DFT results

Task: estimate the r2SCAN+rVV10 result for a surface W atom (bonded to 10 W, and to Si and I of the adsorbate; 0.1 Å above the adsorbate-free surface's top heavy atom; one of 2 alike) beside reacted SiH2I2 (split into SiH2 (on W) and 2 × I (on W)) on bare W(110) (coverage 0.88 per nm²) (remark: other products may be lower).
Answer: d_min(W–W) 2.72 Å, max. W-W bond distance 3.27 Å, length of the W-Si bond to the adsorbed species 2.49 Å and length of the W-I bond to the adsorbed species 2.87 Å